First-principles data

WMo3S8 [Pmm2] | HSE06 | computed direct band gap: 2.038 eV
Ti4PdPt3Ge4 [P-43m, no. 215] | LDA | computed direct band gap: 0.849 eV
Ca2TiSnO6 [P4/mmm] | r2SCAN | computed direct band gap: 2.886 eV
TiSnS4 [Pc, no. 7], +2.4% (001) biaxial strain | HSE06 (remark: doubtful: the k-points may have missed a band edge, or a crossing of bands) | computed direct band gap: 1.075 eV
Ge2N2O [Cmc2_1, no. 36] | HSE06@PBE | computed direct band gap: 4.420 eV
LaTaO4 [P-4m2, no. 115], in the unit cell of LuTaO4 | HSE06@PBE | computed direct band gap: 3.450 eV
WO3 [P4/nmm], +0.75% uniaxial strain along [001] | PBEsol | computed direct band gap: 0.541 eV [measured: unstrained WO3 (P21/c): smallest direct gap 3.5 eV (direct optical gap, photoelectrochemical)]
SnZnS2 [P-6m2, no. 187], at 1 gigapascals | HSE06@PBE | computed direct band gap: 1.179 eV